Simulation summary

HSE06 run on InGaZnO₄ (space group P2/m, no. 10), Sn-Zn pair (Sn_Ga–Zn_Ga), Ga and Zn ordered in rows, charge +1, spin 1/2, about C1 symmetry, nucleus: Ga with 5 O at 1.85 to 2.15 Å, 1.94 Å from the atom with the most spin (remark: the isotropic part lacks core polarization) finished: A_iso(⁶⁹Ga) = -70.8 MHz, anisotropic part (A∥ − a_iso)/2 of the ⁶⁹Ga hyperfine interaction = -0.99 MHz
PBEsol on HSE06 geometries run on wurtzite GaN, Al-Fe pair (Al_Ga–Fe_Ga), charge 0, spin 5/2, about C1 symmetry, nucleus: Ga with 4 N at 1.94 to 1.95 Å, 3.2 Å from the atom with the most spin, mean of 2 alike (remark: the isotropic part lacks core polarization) finished: A_iso(⁶⁹Ga) = 10.3 MHz, anisotropic part (A∥ − a_iso)/2 of the ⁶⁹Ga hyperfine interaction = 1.18 MHz
PBEsol ΔSCF on r2SCAN+rVV10 geometries run on amorphous Ta₂O₅ surface with OH at an areal density of 4.7 nm⁻², surface Ta atom (bonded to 5 O, and to S of the adsorbate; 3.8 Å below the adsorbate-free surface's top heavy atom) beside intact adsorbed EtSH, 0.79 nm⁻² coverage (remark: its lab check passed, but had no case like this; one small patch, and a learned potential made the glass; the surface is metastable, as it has a lower form; its calibration, in a metal, may not carry over; less sure for a transition metal in a compound) finished: Ta 4f7/2 binding energy (referenced to the vacuum level of the adsorbate-free surface, calibrated to one measured line) = 30.16 eV
r²SCAN run on amorphous indium tantalum oxide (In:Ta = 5:1 in atomic ratio) with interstitial hydrogen, q = -1, H–In = 1.76 and 2.08 Å, nearest O at 2.42 Å from H (remark: a learned potential made the glass; this method's wavenumbers just missed their lab check) finished: ω_max of H (harmonic) = 1753 1/cm, net atomic charge of H from Bader analysis = -0.43 e